* PtRh₂Cu intermetallic [No. 65]: RPA@r²SCAN formation energy from the elements 0.00 eV atom⁻¹
* LaPtSi2 [R-3m]: PBEsol formation energy from the elements -1.01 eV atom⁻¹
* In5GaAs2Bi4 [C2]: GAM formation energy from the elements 0.02 eV atom⁻¹
* SrCaNCl [P-6m2]: r2SCAN formation energy from the elements -1.73 eV atom⁻¹
* ordered Ni₅Sn₀.₅Si₀.₅ [No. 12]: r2SCAN formation energy from the elements -0.12 eV atom⁻¹
* TaNb₃C₂As₂ [No. 156]: r²SCAN+SOC formation energy from the elements -0.77 eV atom⁻¹
* ScAlB₂N₄ [No. 6]: PBEsol formation energy from the elements -1.09 eV atom⁻¹
* IrPdCuGa intermetallic [No. 216]: HSE06 formation energy from the elements -0.43 eV atom⁻¹
* Pd₂Cd₃ intermetallic [No. 164]: WC formation energy from the elements -0.29 eV atom⁻¹
* W₂CSi [No. 44]: r²SCAN+rVV10+SOC formation energy from the elements 0.30 eV atom⁻¹
* Sc₄ZrTiIn₆ intermetallic [No. 139]: PET-OMat-S (machine-learned potential) formation energy from the elements -0.37 eV atom⁻¹
* Na₂Cu₂SeTe [No. 187]: PBEsol formation energy from the elements -0.50 eV atom⁻¹
* Hf2CSe [R3m]: r2SCAN formation energy from the elements -1.32 eV atom⁻¹
* RhPt intermetallic [No. 166]: PET-OMAD-S (machine-learned potential) formation energy from the elements -0.02 eV atom⁻¹
* CuTaN2 [P4/mmm]: PET-OMat-S (machine-learned potential) formation energy from the elements -0.33 eV atom⁻¹
* MgCu [Cmcm]: r2SCAN formation energy from the elements -0.03 eV atom⁻¹